DFT results

Q: What does r²SCAN+rVV10 give for PdCd8Zn7Sn16Sb32 (P-4, #81)?
A: The magnetic moment is 0.00 μB/atom.

Q: What does r²SCANh give for Rb2SiSb2 (Ibam, #72)?
A: The formation energy is -0.43 eV/atom.

Task: estimate the r2SCAN result for sodalite-type Ca4Al6O12S (I-43m, #217).
Answer: magnetic moment 0.00 μB/atom

Task: estimate the r2SCAN result for Fe2TaGa (Fm-3m).
Answer: shear modulus 99 GPa and Young's modulus 246 GPa

Q: What does r²SCAN+rVV10 give for a (411)-oriented Mg5Pd3 surface (I4/mcm, #140)?
A: The surface energy is 1.20 J/m2.

Q: What does PBEsol give for UNiAs2 (P4/nmm, #129)?
A: The bulk modulus is 134 GPa.

Task: estimate the r2SCAN result for KGaGe (P63/mmc, #194).
Answer: electronic permittivity by r2SCAN 17.34

Task: estimate the r²SCAN+rVV10 result for cubic HgTe (F-43m, #216).
Answer: elongation of the equilibrium shape 1, flatness of the equilibrium shape 1, share of the equilibrium shape on its main form of face 54 %, mean surface energy of the equilibrium shape 0.251 J/m², formation energy of a 5 nm particle -0.095 eV per atom and sphericity of the equilibrium shape 0.93

Task: estimate the r2SCAN result for Pr2Cu2Cd (C2/m) (remark: 4f moments left out).
Answer: magnetic moment 0.00 μB/atom

Q: What does the study of a defect (r²SCAN, against HSE06's band edges, with one trapped carrier's self-interaction removed) give for the Va_{O} defect in ZrMoO5 (C2/c, #15)?
A: The defect's formation energy in mid-gap, under the growth that favours it is -0.38 eV.

In the lab, NbTe2 (C2/m) shows a density of 7.6 g/cm³.
Q: What does r²SCAN+rVV10 give for monoclinic NbTe2 (C2/m, #12)?
A: The density is 7.23 g/cm³, the energy above competing phases is -52 meV/atom, the cohesive energy is 4.47 eV/atom and the states at Fermi level is 0.36 per eV per atom.

Q: What does r²SCAN+rVV10 give for the Va_{Se}^× defect in BiInSe3 (R3m, #160)?
A: The change of the net moment by a vacancy is 0.00 μB.